Simulation summary

amorphous In-Ga-Zn-O (In:Ga:Zn = 3:2:1), O atom (bonded to 2 In and 1 Ga; to 2 In, 1 Ga and 1 Zn without the defect; 3.67 Å from the defect) at interstitial H (charge +1; as a hydroxyl; nearest metals In at 2.4 Å, In at 2.6 Å, Ga at 3.0 Å, In at 3.1 Å and In at 3.3 Å)
functional: r2SCAN
remark: such values missed their lab check; a learned potential made the glass
¹⁷O quadrupole coupling constant (C_Q): -4.50 MHz
quadrupolar asymmetry parameter ηQ: 0.47

4H-SiC, substitutional oxygen on the carbon site next to substitutional sulfur on the carbon site, most stable geometry for each charge state
functional: HSE06
remark: its two charges lie on unlike sites or axes; a charge isn't stable at this strain; not checked against measurements
Fermi level above EV at which the stable charge state changes between +2 and +1, with +2% biaxial strain in the (001) plane: 2.428 eV

CH₃OH* → CH₂OH* + H* on Ir(211) at an hfac precoverage of 1.6 nm⁻², 1.82 nm² cell, hfac: hexafluoroacetylacetonate
functional: r²SCAN+rVV10//rev-vdW-DF2
remark: the same calculation in rev-vdW-DF2 missed its lab check on clean surfaces' barriers; the clean surface's cell may differ in width
change in transition-state energy from the clean surface, with both energies relative to the gas: -0.52 eV

clean monoclinic HfO₂(001) slab, surface Hf atom (bonded to 5 O, and to N of the adsorbate; 0.8 Å below the adsorbate-free surface's top heavy atom) beside intact adsorbed HNMe2, adsorbed at an areal density of 0.95/nm²
functional: PBEsol ΔSCF on r²SCAN+rVV10 geometries
remark: its lab check passed, but had no case like this; the surface is metastable, as it has a lower form; its calibration, in a metal, may not carry over; less sure for a transition metal in a compound
Hf 4f7/2 core-level binding energy (CLBE, from the surface's pre-adsorption vacuum level, aligned to one measured peak): 21.76 eV

alpha-Al₂O₃, substitutional copper on the aluminum site, net magnetization 1 μB (q = -1), 0 μB (q = -2)
functional: r²SCAN + one-dimensional multiphonon theory with HSE06 coupling
remark: such values missed their lab check badly, and real capture can be far faster
direct multiphonon electron capture cross-section at 300 K, charge state -1: 2.8e-22 cm²

the aqueous cleavage of the Zr-O bond of Zr(OH)3-OZr(OH)3 (a cluster model of ZrO2) by HF, 4 further explicit waters, etchant at 1 mol/L, a path on which the metal first binds the new group
functional: r²SCAN-D4/SMD//B3LYP-D4
remark: this method missed its lab check; the change with temperature is unreliable; the metal has fewer neighbors than in many solids, so may react far more easily than its film; the metal may hold too few waters; ωB97M-V's barriers on metals are below measured ones; forms with a further bridge, which can be much lower, were left out
log10 of the Eyring rate constant per bond (s⁻¹) at 80 °C and 1 M etchant: 5.9

GaN/Si₃N₄ heterostructure formed on the polar surfaces of GaN, Ga atom (bonded to 3 N at 1.94 to 1.97 Å; 1.9 Å from the defect's centre; 4.0 Å into the GaN from the interface at the N face (000-1) of GaN) at an N vacancy (charge +1; 3.3 Å into the GaN from the interface at the N face (000-1) of GaN) in a stack
functional: HSE06 ΔSCF
remark: atoms' shifts narrowly missed their lab check; one small model of the interface
ΔEB(Ga 2p) relative to the same atom in the defect-free system: 0.38 eV

β-Si3N4(0001) with 6.0 NH2 and 6.0 NH per nm², after 4.0 exchanges per nm² of NH2 for Cl, one impact of a neutral 25 eV Ar atom, incident along the normal, aimed at a point 0.1 Å from the highest Si atom, on a line that passes 0.53 Å from H 0.8 Å above the top and 0.93 Å from N at the top, slab at 0 K
functional: r²SCAN molecular dynamics
remark: one trajectory, not a mean
Ar projectile depth at deepest penetration (from the topmost host atom, positive downward): 0.15 Å
minimum projectile–Cl distance along the trajectory: 2.56 Å
minimum projectile–H distance along the trajectory: 1.49 Å
minimum projectile–N distance along the trajectory: 1.92 Å
minimum projectile–Si distance along the trajectory: 1.91 Å

amorphous In-Ga-Zn oxide (In:Ga:Zn = 1:3:2), O atom (bonded to 2 Ga and 1 Zn; 3.49 Å from the defect) at an O vacancy holding two H (charge +2; as one H on metal and a hydroxyl; the missing O was bonded to 2 Ga and 2 Zn; nearest metals Zn at 1.5 Å, Ga at 1.9 Å, Zn at 2.2 Å, Ga at 2.3 Å and Ga at 3.3 Å)
functional: r2SCAN
remark: not checked against measurements; a learned potential made the glass; without the cell's charged background, about 0.2 eV higher per unit of positive charge; with the core hole its sign may differ
initial-state O 1s core-level binding energy shift relative to the O average in the defect-free film: 0.76 eV
ΔEB(O 1s, initial state) with respect to the same site in the defect-free cell: -0.09 eV

alpha-quartz SiO₂, substitutional germanium on the silicon site next to substitutional sulfur on the oxygen site, charge -1, spin 1/2, about C1 symmetry, nucleus: O with 1 Si at 1.58 Å and 1 Ge at 1.82 Å, 1.82 Å from the atom with the most spin
functional: r²SCAN on HSE06 geometries
remark: a lower, rearranged state exists
¹⁷O CQ: -5.69 MHz
atomic spin population (Voronoi partitioning): 0.014 electrons

bixbyite In₂O₃ in Ia3̄, substitutional aluminum on the indium site next to substitutional zinc on the indium site, charge 0, spin 1/2, on the In site with 6 O at a mean 2.18 Å and the In site with 6 O at a mean 2.19 Å, about C1 symmetry, nucleus: O with 1 Al at 1.99 Å and 2 In at 2.24 to 2.35 Å, with the most spin
functional: PBEsol on HSE06 geometries
remark: a lower, rearranged state exists
isotropic ¹⁷O HFCC: -24.4 MHz
anisotropic ¹⁷O hyperfine coupling constant b (A∥ = a + 2b): -83.9 MHz
¹⁷O CQ: -7.68 MHz
atomic spin population (Voronoi partitioning): 0.568 electrons

IrO₂ in P4₂/mnm, V_Ir–B complex, vacancy creation plus B insertion beside 3 O, B₂H₆ dissociating to supply B and give off H₂, removed Ir at the pure element's chemical potential
functional: RPBE on rescaled r²SCAN geometries
remark: not checked against measurements
E_sol (no ZPE): -1.70 eV
energy of dissolution (r2SCAN ZPVE included): -1.98 eV

amorphous indium-gallium oxide (3:1 In:Ga), O atom (bonded to 4 In at 2.10 to 2.21 Å), non-defective cell, melt-quench realization 8
functional: r²SCAN with semicore states
remark: such values missed their lab check; a learned potential made the glass
¹⁷O quadrupole coupling constant (C_Q): 2.66 MHz

amorphous Ga2O3, O atom (neighbours Ga at 1.81 Å (which has 4 O), Ga at 1.85 Å (5 O), Ga at 1.96 Å (3 O); 2.5 Å from the defect) at an O vacancy (charge 0; the missing O was bonded to 2 Ga; nearest metals Ga at 1.4 Å, Ga at 1.6 Å, Ga at 2.7 Å, Ga at 3.6 Å and Ga at 3.6 Å), 1 eV broadening, energy scale calibrated to ZnO's measured peak
functional: LAK with a full core hole on r²SCAN geometries
remark: such values missed their lab check; a learned potential made the glass
leading-edge position of the O K-edge XAS at σ_abs = 0.25 Mb: 533.04 eV
absorption-weighted mean photon energy ⟨E⟩ at the O K edge from 528 to 548 eV: 539.14 eV
1st peak energy in O K-XANES (of 3 peaks): 534.2 eV
O K-edge absorption peak energy (2nd of 3 peaks): 536.2 eV
E_peak (O K-edge absorption, peak 3 of 3): 544.2 eV

clean (2×2) adatom-reconstructed Si(111) surface, with rest atoms, after uptake of 1.3 F atoms/nm², reaction HF(g) → F(surface) + 1/2 H2(g), simulation cell with a 1.53 nm² cross-section parallel to the surface
functional: HSE06//r²SCAN+rVV10
remark: r2SCAN+rVV10 missed its lab check on metals
mean ΔE_rxn from zero up to this coverage: -1.86 eV

N(CH₃)₂ adsorbed on the (100) face of CoSi terminated by both cobalt and silicon and already bearing 12.8 silicon adatoms per square nanometer, 1.17 nm² of surface per periodic cell
functional: optB88-vdW//rev-vdW-DF2
remark: the same calculation in rev-vdW-DF2 missed its lab check on clean surfaces
formation energy referenced to gas-phase CH₄, NH₃ and H₂: 0.77 eV
ΔΔE_ads vs. clean surface (positive = weaker binding): 0.08 eV

amorphous indium-zinc oxide (1:1 In:Zn), O atom (bonded to 2 In and 2 Zn; 3.13 Å from the defect) at interstitial H (charge -1; as H on metal; nearest metals Zn at 1.7 Å, In at 1.9 Å, Zn at 2.9 Å, Zn at 3.3 Å and Zn at 3.4 Å)
functional: r2SCAN
remark: such values missed their lab check; a learned potential made the glass; usually not the lowest form at this charge; includes a lasting rearrangement of the glass
¹⁷O quadrupole coupling constant (C_Q): -2.47 MHz
quadrupolar asymmetry parameter ηQ: 0.35

interstitial H in amorphous InGaZnO4 (cooled at 270 K/ps), mean over sites, Fermi level at the conduction band minimum, against ½H2
functional: HISS
remark: a learned potential made the glass; not checked against measurements
formation energy in charge state +1: -0.43 eV

nitrogen diffusion from below toward the Mo(100) surface, N coverage 5.0 atoms/nm² (4 per cell), most weakly bound atom moving from its most stable subsurface site (depth ≤ 2.15 Å) to its most stable surface site, the rest staying adsorbed
functional: rev-vdW-DF2 + harmonic transition-state theory
remark: not checked against measurements
common logarithm of the first-order rate constant (s⁻¹) at 200 °C: 11.6
common logarithm of the first-order rate constant (s⁻¹) at 300 °C: 11.9
common logarithm of the first-order rate constant (s⁻¹) at 400 °C: 12.0

amorphous InGaZn₄O₇ capped with amorphous Al₂O₃, added Mg atom (bonded to 5 O at 1.95 to 2.17 Å; 2.3 Å into the amorphous InGaZn4O7 from the interface) at Mg on Zn's site with added H (charge +1; 2.2 Å into the amorphous InGaZn4O7 from the interface) in a stack
functional: HSE06
remark: one small model of the interface
ground-state Mg partial charge from intrinsic atomic orbitals: 1.62 e

isolated P atom on free-standing pristine single-layer 1H-WS₂
functional: transition-state theory on r²SCAN+rVV10
remark: not checked against measurements; the atom probably desorbs more easily than it passes; rough, by a factor of ten or more; no tunnelling
decadic logarithm of the rate coefficient in s⁻¹ for surmounting the through-sheet barrier from the landing site at 25 °C: -55.9
log10 of the prefactor for crossing the barrier through the sheet in s⁻¹, from where it lands, 25 °C: 11.2
decadic logarithm of the rate coefficient in s⁻¹ for surmounting the through-sheet barrier from the landing site at 400 °C: -18.3
log10 of the prefactor for crossing the barrier through the sheet in s⁻¹, from where it lands, 400 °C: 11.4

tetragonal SrTiO₃ in I4/mcm, substitutional cobalt on the titanium site, charge -1, spin 2, about C1 symmetry, nucleus: Ti with 6 O at 1.87 to 2.06 Å, 3.88 Å from the atom with the most spin
functional: PBEsol on HSE06 geometries
remark: the ground state is unsure; some of the distortion may be the host's own
atomic spin population (Voronoi partitioning): 0.018 electrons

reaction Zr(N(CH3)2)3(Cp)* → Zr(CH3NCH2)(N(CH3)2)2(Cp)* + H* on Al-terminated D023-ZrAl3(110)
functional: r²SCAN+rVV10//rev-vdW-DF2
remark: this method puts whole depositions too far uphill
ΔE of reaction with adsorbates at infinite separation: -0.64 eV

the reaction Rh(acac)(CO)2* + O* → Rh(acac)(CO)* + CO2* on Rh(211) precovered with 7.9 O per nm², 1.78 nm² cell, acac: acetylacetonate
functional: r²SCAN+rVV10//rev-vdW-DF2
remark: the same calculation in rev-vdW-DF2 missed its lab check on clean surfaces' barriers; the surface itself rearranges; the layer rearranges into a higher form than its reference, and a lower one may exist; the barrier may be too high, as the path starts above the reactants' lowest state; the barrier may be too low, as DFT didn't follow the whole path; DFT didn't follow the whole path; the slab's lower magnetic state isn't used
ETS − EIS, with the reactants adsorbed separately as the initial state: 2.16 eV